DFT results

Crystal, Symmetry, Functional, Formation energy [eV/atom]
SnCuYSeS2, Cc, DFT-PBEsol, -1.07
CoNiCu2, P4/mmm, DFT-PBEsol, 0.16